Calculated properties

tetragonal Sr₂PbTiO₆ (P4mm, tetragonal); PBE; conduction-band effective mass 0.34 m_0
monoclinic ordered Sn₀.₅Si₀.₅O₂ (P2, monoclinic), uniaxial strain ε = -2% along [010]; mBJ; conduction-band effective mass 0.65 m_0
orthorhombic ordered Zr₀.₇₅Ti₀.₂₅O₂ (Pmm2, orthorhombic); revPBE (remark: doubtful); conduction-band effective mass 2.69 m_0
InI, sheet, +0.5% uniaxial strain in its plane, at right angles to a shortest lattice vector; LDA; conduction-band effective mass 0.20 m_0
rhombohedral InAl₂B₂N₅ (R3m, rhombohedral); r2SCAN; conduction-band effective mass 0.50 m_0
hexagonal TiSiC₂ (P6₃mc, hexagonal), ε_biax = +0.8% in the (112̄0) plane; PBE (remark: doubtful: the k-points may have missed a band edge, or a crossing of bands); conduction-band effective mass 0.72 m_0
cubic LaAlO3 (Pm-3m), +2.4% biaxial strain in the (001) plane, other dimensions held; PW91; conduction-band effective mass 0.58 m_0
monoclinic Pb₇S₆Se (C2/m, monoclinic), uniaxial strain ε = +1% along [001]; r2SCAN (remark: doubtful); conduction-band effective mass 0.17 m_0
cubic cesium antimonide (Fm3̄m, cubic), uniaxial strain ε = -2.4% along [110]; GLLB-SC; conduction-band effective mass 0.42 m_0
tetragonal Ca₂TiSiO₆ (P4/mmm, tetragonal), uniaxial strain ε = -0.5% along [110]; LAK (remark: doubtful); conduction-band effective mass 0.63 m_0
GeSiC2 (P-4m2), -2.25% biaxial strain in the (001) plane, other dimensions held; GFN1-xTB (tight binding); conduction-band effective mass 0.38 m_0
tetragonal hafnium germanate (P4̄m2, tetragonal); PBE; conduction-band effective mass 0.24 m_0
trigonal Ba₃SrTa₂O₉ (P3̄m1, trigonal), ε_biax = -1.6% in the (112̄0) plane; r2SCAN; conduction-band effective mass 0.71 m_0
cubic LiPb₂O₆I (Fm3̄m, cubic), ε_biax = +3% in the (111) plane; PBE; conduction-band effective mass 0.88 m_0
tetragonal Cs₂SiCl₂F₄ (I4/mmm, tetragonal); r2SCAN; conduction-band effective mass 0.51 m_0
triclinic InGaAl₂S₅O (P1, triclinic), ε_biax = +3% in the (001) plane; r2SCAN; conduction-band effective mass 0.22 m_0
orthorhombic silicon diselenide (Ibam, orthorhombic), ε_biax = -1.5% in the (100) plane; LDA (remark: doubtful: it relaxed to a cell whose proportions differ from the given one's by over 8%); conduction-band effective mass 0.44 m_0
14H-silicon carbide, ε_biax = +2% in the (0001) plane; GFN1-xTB (tight binding); conduction-band effective mass 0.64 m_0 [experiment: unstrained SiC (phase not stated): electron mass = 0.6 m_e (mean value)]
GeSi9 (R3m), +3% biaxial strain in the (0001) plane; PBEsol (remark: doubtful: the gap is so narrow that the bands may be inverted); conduction-band effective mass 0.31 m_0
monoclinic cadmium pyroarsenate (C2/m, monoclinic), fixed Mg₂As₂O₇ cell; PBEsol; conduction-band effective mass 0.31 m_0
hexagonal MgCd₂S₃ (P6₃mc, hexagonal), +2% biaxial strain parallel to (101̄0), zero out-of-plane strain; PBE; conduction-band effective mass 0.17 m_0
cubic perovskite rubidium zinc fluoride (Pm3̄m, cubic); PBEsol; conduction-band effective mass 0.42 m_0
hexagonal ordered W₀.₅Mo₀.₅SSe (P6̄m2, hexagonal), uniaxial strain ε = +0.75% along [11̄00]; PBE+D3(BJ) (remark: doubtful); conduction-band effective mass 0.52 m_0
orthorhombic SbTaF₈ (Cmmm, orthorhombic); PBE (remark: doubtful); conduction-band effective mass 1.23 m_0
hexagonal InGaO₃ (P6₃/mmc, hexagonal); LDA; conduction-band effective mass 0.21 m_0
tetragonal ordered Ga₀.₅Al₀.₅P (P4̄m2, tetragonal), ε_biax = -0.8% in the (100) plane; LDA (remark: doubtful); conduction-band effective mass 0.28 m_0
orthorhombic ordered Ge₀.₂₅Si₀.₇₅O₂ (Fmm2, orthorhombic), under 6 GPa pressure; r2SCAN; conduction-band effective mass 0.64 m_0
Cd2ZrTiO4S2 (I4mm); r2SCAN; conduction-band effective mass 0.38 m_0
YAlN2 (R-3m); r2SCAN; conduction-band effective mass 0.34 m_0
monoclinic AlB₂N₂As (Cm, monoclinic); r2SCAN+rVV10; conduction-band effective mass 0.48 m_0
Sc4InN5 (R-3m); PBE; conduction-band effective mass 0.39 m_0
monoclinic ordered CdS₀.₅Se₀.₅ (Cm, monoclinic); PBEsol; conduction-band effective mass 0.08 m_0